Calculated properties

Formula & Symmetry & Case & Functional & Result \\
\hline
PbBi$_2$TiO$_6$ & R32 & at 6 GPa & DFT (LDA) & hole conductivity effective mass (directional harmonic mean) 0.680 m0 \\
Zn$_3$S$_2$Se & P3m1 & +3.6% biaxial strain in the (0001) plane & Stillinger-Weber (force field) & mean atomic volume 21.6 Å³/atom \\